First-principles data

hydroxylated (0001) surface of α-Al2O3 at a bridging OH coverage of 15.3 nm⁻², band of the antisymmetric Hf-O stretch of O bonded to two Al and Hf (mixed with the Al-O stretch of O bonded to two Al and Hf; one mode per cell) at the reacting site after the step O-H* + O-Hf(OH)3* → (O)2Hf(OH)2* + H2O (earlier: HfCl4 binds at O-H and loses Cl as HCl, then H2O replaces the grafted group's Cl with OH, releasing HCl (three times)), 1.4 nm² per periodic cell by GGA-PBEsol (remark: such values missed their lab check in r2SCAN+rVV10; the product may have lower forms; less sure, as it couples to atoms that were held) => harmonic wavenumber 727 cm-1